With rev-vdW-DF2//r2SCAN+rVV10, we obtain for the reaction Si-H* + SiCl4 → Si-Cl* + SiHCl3 on Si(110), with one H on each top Si atom (1.25 nm² cell) (remark: r2SCAN+rVV10 missed its lab check on barriers) an Ea from the adsorbed state of 1.82 eV and an ETS − E(separated reactants) of 1.52 eV. With DFT (r2SCAN), we obtain for C incorporated on the O sublattice (C_O) in polar orthorhombic HfO2 (space group Pca21, #29) (most stable configuration of each charge state) (remark: the supercell may bias an open shell's anisotropy; not checked against measurements) a dΔE_f/dε for (001) in-plane biaxial strain (positive in tension), q = +1, εF = 0 at the VBM of -291 meV/% and a strain derivative of the defect formation energy under uniaxial tension along [100], charge state +1, Fermi level at the VBM of -137 meV/%.